DFT results

[DFT-r2SCAN] rhombohedral YAuO₂ [R3̄m, #166]: net moment = 0.00 μB/atom
[DFT-HSE06] orthorhombic LiGaGe₂N₄ [Pmn2₁, #31]: energy of formation = -0.42 eV/atom
[r²SCAN, with independent particles] rhombohedral Sc₅Ta₂C₄N₃ [R3̄m, #166]: film's extinction coefficient k at 248 nm = 1.68, film's refractive index n at 248 nm = 2.70
[r²SCAN+rVV10] pyrochlore scandium digermanate: energy of formation = -2.85 eV/atom
[DFT-r2SCAN] trigonal sodium erbium tetrafluoride (NaErF₄) [P3, #143] (remark: 4f moments left out): net moment = 0.00 μB/atom
[DFT-r2SCAN] monoclinic LiZnTiVN₄ [Pc, #7]: shear modulus = 55 GPa, Young's modulus = 145 GPa
[DFT-r2SCAN] orthorhombic CaGaB₃O₇ [Cmme, #67]: shear modulus = 117 GPa, Young's modulus = 291 GPa
[DFT-r2SCAN] orthorhombic Ba₃Zn₇O₁₀ [Pmmm, #47]: bulk modulus = 131 GPa
[DFT-PBEsol] orthorhombic LiY₂AlB₈ [Amm2, #38]: volume = 9.9 Å³/atom
[DFT-r2SCAN] CsIr3Te8 [C2/m]: energy of formation = -0.41 eV/atom
[AMSET without the carriers' screening of phonons (r²SCAN's bands fitted to HSE06's, with spin-orbit coupling)] delafossite CuRhO₂, temperature: 600, bands: hse06, carriers: holes, doping: 19: Seebeck coefficient with 10¹⁹ holes per cm³ at 600 K by AMSET = 593 μV/K
[r²SCAN+rVV10] orthorhombic ordered GeSb₀.₅As₁.₅ [Pbam, #55]: bulk modulus = 29 GPa
[DFT-r2SCAN] orthorhombic VMn₂Co₃Ge₂Si [Amm2, #38], (131) surface: surface energy = 1.74 J/m2
[r²SCAN+U] tetragonal HgHfV₂O₈ [I4̄, #82]: energy of formation = -2.38 eV/atom
[DFT-r2SCAN] tetragonal Sr₄Hf₂Ta₉Fe₁₀Sb₁₁S₄ [I4̄m2, #119]: energy of formation = -0.65 eV/atom
[r²SCAN+rVV10] tetragonal NdHf₃S₆ [I4₁/amd, #141], anion: S: energy of hydrolysis to H2S = -1.73 eV per H₂O
[DFT-r2SCAN] rhombohedral AlSi₂As [R3m, #160], (112̄6) surface: surface energy = 1.14 J/m2
[DFT-r2SCAN] tetragonal Tl₂HgCdO₄ [P4/mmm, #123]: contrast of the reflectance between polarisations at 633 nm = 29 points, redness a* less yellowness b* = 21
[r²SCAN+rVV10] rhombohedral Ca₃GeTe₄ [R3m, #160]: bulk modulus = 37 GPa
[DFT-r2SCAN] LiNi4O5 [C2/m]: lead of parallel spins over the best other order = -49.4 meV per magnetic atom
[r²SCAN+rVV10] cubic Mg₃Pt₄In₈ [Pm3̄m, #221]: redness a* less yellowness b* = 3.0
[Boltzmann equation in PET-MAD, on a structure that the potential relaxed and DFT didn't] rhombohedral Sc₂Al₄WO₁₂ [R3̄, #148], temperature: 300: mean lattice thermal conductivity at 300 K by the Boltzmann equation in a learned potential = 6.66 W/(m K), lattice thermal conductivity in its best direction at 300 K by the Boltzmann equation in a learned potential = 7.07 W/(m K), lattice thermal conductivity in its worst direction at 300 K by the Boltzmann equation in a learned potential = 5.84 W/(m K), ratio of the best direction's lattice thermal conductivity to the worst's at 300 K by the Boltzmann equation in a learned potential = 1.21, mean lattice thermal conductivity with one isotope of each element at 300 K by the Boltzmann equation in a learned potential = 6.67 W/(m K), mean width of the phonons, as a share of their frequency, at 300 K by the Boltzmann equation in a learned potential = 1.72 %
[r²SCAN+rVV10] rhombohedral Li₃Sn₃S₈ [R3̄m, #166]: plasma frequency along a = 0.77 eV, plasma frequency along b = 0.77 eV, plasma frequency along c = 1.40 eV, highest plasma frequency of any direction = 1.40 eV
[DFT-r2SCAN] cubic Mg₃₁ZnO₃₂ [Pm3̄m, #221], temperature: 300: share of the heat-carrying phonons' scattering that is by four-phonon collisions at 300 K by the Boltzmann equation in r2SCAN = 5.0 %, free path beyond which half of the heat is carried at 300 K by the Boltzmann equation in r2SCAN = 219.9 nm